First-principles data

r2SCAN meta-GGA predicts that barium plutonium nitride (BaPuN2) in P6_3/mmc has a formation energy of -1.2 eV/atom. r²SCAN with spin–orbit coupling predicts that C9H7ClN2S2 in P2_1 has a valence spin splitting of 0.00 meV and a conduction spin splitting of 0.00 meV. r2SCAN meta-GGA predicts that Zr2IrPd in Amm2 has a states at the Fermi level of 0.80 per eV per atom. r2SCAN meta-GGA gives lanthanum zirconium phosphide (La3ZrP5) in P6_3/mcm a mean Bader charge (La) of 1.67 e, a mean Bader charge (Zr) of 1.68 e and a mean Bader charge (P) of -1.34 e.